Computed values

formula	symmetry	case	method	result
TiTaW$_6$	Amm2	-	DFT (r2SCAN)	density of states within about 0.2 eV of the Fermi level 0.621 states/eV per atom
CsRb$_2$P	Fm-3m	-	hybrid DFT (HSE06)	computed band gap 1.50 eV
ZnS	P63mc	+1% uniaxial strain along [1-100]	Stillinger-Weber (force field)	energy relative to the unstrained cell 0.360 meV/atom; uniaxial stress, positive in tension 0.583 GPa
PdAuIn$_2$	P4/mmm	at p = 15 GPa	hybrid DFT (HSE06)	volume 16.8 Å³ per atom